Simulation summary

compound, system, theory, remark, shortest C-Hf bond length between adsorbate and surface [angstrom], shortest O-Hf bond length between adsorbate and surface [angstrom], shortest C-O bond length between adsorbate and surface [angstrom], largest Δd(C-O) on adsorption [angstrom]
CO adsorbed on bare monoclinic HfO2(001), "coverage 0.95 per nm², intact", r2SCAN+rVV10, "the surface is metastable, as it has a lower form; a bond of the surface opens", 2.23, 2.10, 1.32, 0.142